V_Si near the fully strained Si0.75Ge0.25/Si(001) heterointerface (3.4 Å into Si from interface 1, 4-fold Si-coordinated site) was studied in hybrid DFT (HSE06) (remark: one site in one model; one charge is only metastable; a nearby site is lower; a lower state of another sort isn't counted; this method missed its lab check), where its transition level above valence band of Si0.75Ge0.25 (+1/0) equals -0.10 eV, its transition level below conduction band of Si0.75Ge0.25 (+1/0) equals 1.02 eV, its transition level above valence band of Si (+1/0) equals 0.16 eV and its transition level below conduction band of Si (+1/0) equals 0.97 eV. Within hybrid DFT (HSE06), a Si dangling bond (backed by one Ge, one O and one Si) with added O near the interface of HfO2/SiO2 on Si0.75Ge0.25(001) strained to Si (0.6 Å inside Si0.75Ge0.25 from interface 1, the top Si0.75Ge0.25 (001) surface capped by SiO2) (remark: one site in one model; a lower structure may be missing; the passivant also bonds to other atoms; the defect moves or rebonds away from this site; this method missed its lab check) is found to have a transition level above valence band of Si0.75Ge0.25 (+1/-1) of 0.35 eV. Within HISS, a Ge-centred dangling bond with Si₂Ge back-bonds near the SiO2/Si0.75Ge0.25(001) interface with Si0.75Ge0.25 at its own relaxed lattice constant (depth in Si0.75Ge0.25 = 0.9 Å, relative to interface 1) (remark: one site in one model; one charge is only metastable; the same calculation in HSE06 failed its lab check on Si and SiC) is found to have a transition level above valence band of Si0.75Ge0.25 (+1/0) of -0.17 eV.